Computed values

TaNi3 (Pmmn), (100) surface plane, 6.4-Å-thick slab by DFT-PBE -> D(E) averaged from about 0.2 eV below to about 0.2 eV above EF 0.476 states/eV per atom
HfSiO4 (hafnium silicate) (F-43m), (110) surface plane, 5.9-Å-thick slab by DFT (LDA) -> ionisation energy 8.03 eV
MgSiO3 (magnesium metasilicate) (C2/m) by PBE+D3(BJ) -> electron band mass 0.43 m_e
InAl3As4 (I4/mmm), (100) surface plane, 13.4-Å-thick slab by DFT (LDA) (remark: doubtful: it includes the strain energy of another functional's geometry) -> E_surf 0.53 J m⁻²